First-principles data

Compound; System; Theory; Interatomic distance between the newly bonded Ge and O atoms in the product [Å]
(100) germanium with a 2×1 dimer reconstruction and every dimer atom singly Br-terminated; etch step (*Ge)2(*GeBr)GeBr + H2O(g) → (*Ge)2(*GeBr)Ge(OH) + HBr(g) (H2O replacing Br), in-plane cell area of 1.28 nm²; r2SCAN+rVV10; 1.78